First-principles data

compound  symmetry  case  method  computed smallest direct gap [eV]  energy relative to the unstrained cell [meV/atom]  mean in-plane stress, positive in tension [GPa]
ordered In0.25Al0.25Ga0.5Te0.25Se0.75  Cm  +1.6% biaxial strain in the (100) plane, other dimensions held  HSE06+D3(BJ)  1.193  4.561  1.686